DFT results

triclinic NaZn(OH)3·3H2O (P-1, #2) by r2SCAN+rVV10 -> C11 50.3 GPa, C12 22.6 GPa, C13 17.5 GPa, C22 64.5 GPa, C23 25.7 GPa, C33 49.9 GPa
monoclinic BaSbBr (P21/m, #11) by r2SCAN+rVV10 -> C46 -2.2 GPa
tetragonal PdRh4Sr2Sb3 (P-4m2, #115) by DFT-r2SCAN -> C11 142 GPa, C12 71.6 GPa, C13 107 GPa, C33 154 GPa, C44 39.5 GPa, C66 29.5 GPa
monoclinic C12H22Au2Cl6F4P2 (C2/m, #12) by r2SCAN+rVV10 -> C46 -1.8 GPa
wurtz-kesterite SnZnLi2Se4 by DFT-r2SCAN -> C46 -0.5 GPa
monoclinic SnMn3O6 (Pc, #7) by r2SCAN+U -> C44 62.6 GPa, C55 77.4 GPa, C66 86.3 GPa, C15 3.9 GPa, C25 -7.3 GPa, C35 -0.4 GPa
orthorhombic Al6Ir5Rh (Cmmm, #65) by DFT-r2SCAN -> C11 421 GPa, C12 143 GPa, C13 177 GPa, C22 420 GPa, C23 177 GPa, C33 375 GPa
monoclinic Sm2SCl4 (C2/c, #15) by DFT-r2SCAN -> C46 5.6 GPa
rhombohedral Ir2RhMgSc4 (R-3m, #166) by DFT-r2SCAN -> C11 212 GPa, C12 98.7 GPa, C13 88.5 GPa, C33 213 GPa, C44 61.5 GPa, C14 -4.7 GPa
PdSeO3 (Pnma) by DFT-r2SCAN -> C44 32.8 GPa, C55 16.4 GPa, C66 61.3 GPa
monoclinic FeGeS (P21/c, #14) by DFT-r2SCAN -> C11 238 GPa, C12 37.5 GPa, C13 95.0 GPa, C22 336 GPa, C23 67.8 GPa, C33 308 GPa
BaLaAgTeSe2 (Cmcm) by r2SCAN+rVV10 (remark: elastically unstable) -> C11 90.6 GPa, C12 28.9 GPa, C13 15.2 GPa, C22 49.3 GPa, C23 20.6 GPa, C33 65.7 GPa
B20 rhodium germanide (P213, #198) by DFT-r2SCAN -> C11 135 GPa, C12 77.7 GPa, C44 78.0 GPa
C12H6F2N2O4Zn (Fdd2) by r2SCAN+rVV10 -> C44 3.0 GPa, C55 23.2 GPa, C66 7.6 GPa
tetragonal GaIn4RhY (P4/mmm, #123) by DFT-r2SCAN -> C11 147 GPa, C12 35.5 GPa, C13 55.5 GPa, C33 134 GPa, C44 41.8 GPa, C66 32.3 GPa
monoclinic Nb3Ta2C4 (C2/m, #12) by DFT-r2SCAN -> C46 -18.2 GPa